Calculated properties

[DFT-r2SCAN] PtIr(0001) surface (space group #166): work function φ = 5.5 eV